Ga2Te5, sheet by DFT (PBEsol) => electron affinity 4.0 eV
trigonal In5AlP2As4 in P3m1, trigonal, Ti_In (site 2 of 5), 20% Ti by DFT-LDA (remark: doubtful: the moment doesn't fit the electron count, so bands are partly filled on this k-mesh) => total magnetization of the cell 0.510 μ_B, largest local spin magnetic moment μ_spin 0.352 μ_B
cubic InCuSb in F-43m, cubic by DFT-LDA => calculated bandgap 0.0 eV
orthorhombic SnGe2Se2Te(010) surface in Cmc21, orthorhombic, 9.1 Å film by DFT (PBEsol) => electron affinity 3.8 eV
CaPd2Zn2 in P4/mbm, Ag substituting for Pd, 1 in 12 by r2SCAN meta-GGA => ΔE_sub 1.2 eV
Y2ScGa2 in P4/mbm, Gd substituting for Y, 1 in 12 by PET-OMat-S (machine-learned potential) => ΔE_sub 0.1 eV
orthorhombic WRuO4 in Cmmm, orthorhombic by revTPSS => density of states within about 0.4 eV of the Fermi energy 0.450 states/eV per atom
Y3Pt2AgIn3 in P-62m, (10-10) surface, 13.3 Å film by HSE06 hybrid DFT => WF 3.5 eV
rhombohedral HfTa2MoC3(11-20) surface in R3m, rhombohedral, 7.8 Å film by r2SCAN meta-GGA => density of states within about 0.2 eV of the Fermi energy 0.548 states/eV per atom
hcp Ru in P63/mmc, V substituting for Ru, 1 in 36 by r2SCAN meta-GGA => density of states within about 0.4 eV of the Fermi energy 0.795 states/eV per atom
WC-type NbN, As_Nb, 1 in 18 by r2SCAN meta-GGA => lattice constant a 2.952 angstrom, c-axis length 2.889 angstrom, avg. dopant–NN distance (6 neighbors) 2.381 angstrom, relative change in volume per atom 0.383 %
cubic MnRh2In in Fm-3m, cubic, Zn_In, 1 in 8 by DFT (PBEsol) (remark: not the ground state) => ΔE_sub 0.3 eV
tetragonal CsV2S2O in P4/mmm, tetragonal, Fe_V, 1 in 8 by r2SCAN+rVV10 (remark: doubtful: it includes the strain energy of another functional's geometry) => ΔE_sub 2.0 eV
tetragonal Ti4CoAg in P4/mmm, tetragonal, Va_Ti^{0} (13-fold site), 24-atom cell by DFT (PBEsol) => density of states within about 0.4 eV of the Fermi energy 1.006 states/eV per atom, spin polarisation near the Fermi level 0.19 %, total magnetization of the cell 0.701 μ_B, largest local spin magnetic moment μ_spin 0.219 μ_B
monoclinic Ni7Sn8 in P2/m, monoclinic, Sn_i^{0}, 30-atom cell by HSE06 hybrid DFT => density of states within about 0.4 eV of the Fermi energy 0.267 states/eV per atom
trigonal Hf2N(10-10) surface in P-3m1, trigonal, 13.9 Å film by HSE06 hybrid DFT => density of states within about 0.2 eV of the Fermi energy 0.644 states/eV per atom
trigonal ordered In0.375Ga0.625Se0.5S0.5 in P3m1, trigonal by r2SCAN+D3(BJ) => calculated maximum gap around the Fermi energy 1.238 eV, calculated electronic gap between occupied and empty levels 1.238 eV
delta-Al3Ni2 in P-3m1, trigonal, Sc_Al (6-fold site), 1 in 18 by rev-vdW-DF2 => density of states within about 0.4 eV of the Fermi energy 0.308 states/eV per atom
CaTl2Br4 in C2/m, (100) surface, 18.3 Å film by r2SCAN-L (remark: doubtful: it includes the strain energy of another functional's geometry) => surface energy per unit area 0.1 J/m²
monoclinic Sr2ZnGeN in P21/m, monoclinic by DFT (PBEsol) => θ_D from elastic constants 278.6 K
tetragonal Sc3HfPt12 in P4/mmm, tetragonal, Va_Sc^{0} (site 1 of 2), 32-atom cell, from the pure elements by rMS-RPBEl (remark: doubtful: it includes the strain energy of another functional's geometry) => energy of formation 5.8 eV
orthorhombic ordered Ga0.5Al0.5As0.5Sb0.5(100) surface in Pmm2, orthorhombic, 18.8 Å film by r2SCAN+rVV10+SOC (remark: doubtful: it includes the strain energy of another functional's geometry) => surface energy per unit area 0.8 J/m²
rhombohedral MgSc2Hf in R-3m, rhombohedral, Va_Hf^{0}, 36-atom cell, from the pure elements by DFT (PBEsol) (remark: doubtful: it relaxed to a cell whose proportions differ from the given one's by over 8%) => energy of formation 2.2 eV
monoclinic Sc4Ga2Ge3O15 in Cc, monoclinic by DFT (PBEsol) => cell volume per atom 12 Å³/atom